Within DFT-r2SCAN, the Ga-O pair (Ga on Si's site and O off-centre on a vacant Ni site) in NiSi (Pnma) (MnP type structure, 96-site supercell, 2.03 Å apart, on lattice sites 2.31 Å apart, sharing no host neighbours, O beside 2 Si) (remark: not checked against measurements; may include binding to the vacancy beside O) is found to have an E_bind (> 0 attractive, < 0 repulsive) of 0.163 eV. A Ca–vacancy defect pair (Ca(Al)–V(N)) in wurtzite aluminium nitride (P63mc) (net spin moment: 1 μB for charge +1, 0 μB for charge 0) was studied in DFT-r2SCAN (remark: from an extrapolated curve; such barriers missed their lab check, and real ones can be far lower), where its ΔEb for hole capture, q = 0 (classical, from potential energy curves along the configuration coordinate) equals 0.01 eV. Within ωB97M-V//ωB97X-D3(BJ), the reactant complex of the gas-phase ligand exchange MoBr4 + SiH(CH3)3 → MoHBr3 + SiBr(CH3)3 (triplet) (remark: not checked against measurements) is found to have a relative enthalpy ΔH at 298 K (isolated reactants taken as zero) of -40.2 kJ/mol. An O vacancy with one H 2.4 Å away (charge 0; as H on metal; the missing O was bonded to 2 In and 1 Ga; the metals nearest to the vacant site are Ga at 1.7 Å, In at 2.0 Å, In at 2.6 Å, In at 3.1 Å and Ga at 3.5 Å) in amorphous indium-gallium oxide (1:2 In:Ga) was studied in LAK on r²SCAN geometries (remark: not checked against measurements; a learned potential made the glass; this form is never the stable one in HSE06), where its rms width of the whole ESR spectrum from In, Ga and H hyperfine coupling equals 141.1 mT, its standard deviation of the full EPR spectrum due to In, Ga and H hyperfine splittings excluding the largest-contributing nucleus equals 15.5 mT and its normalized participation ratio of the spin density (~180-atom cell) equals 0.025.